{"compound": "a regular Si-Si bond with added F near the interface of SiO2 on relaxed Si0.5Ge0.5(001)", "system": "0.7 Å into the Si0.5Ge0.5 from interface 2", "method": "TASK", "remark": "one site in one model; a metastable level in HSE06; the same calculation in HSE06 missed its lab check", "thermodynamic charge transition level ε(+1/0) referenced to the Si0.5Ge0.5 valence band maximum [eV]": 0.18}